* Cd5OS4 in No. 119, (100) slab, film thickness 6.1 Å: HSE06 (remark: doubtful: the cells may differ in a second way, such as a distortion that only some of them made, so their differences needn't come from the stated change) γ_surf 0.46 J/m^2
* hexagonal close-packed ruthenium metal, substitutional Hf dopant, 1 of 36 replaced: r2SCAN cell parameter a 2.714 Å, unit cell dimension c 4.285 Å, average distance from the dopant site to its 12 nearest neighbors 2.737 Å, relative change in mean atomic volume 1.322 %
* W2V2BC3 in No. 8: SCAN DOS within ~0.4 eV of EF 0.468 states/eV per atom
* W2V2S5Te3 in P3m1, neutral W vacancy (next to 6 Te), 36-atom cell: rVV10 DOS within ~0.4 eV of EF 0.475 states/eV per atom, DOS spin polarization near EF -17.19 %, total spin moment ms of the cell 4.721 Bohr magnetons, maximum site-projected spin moment 0.799 Bohr magnetons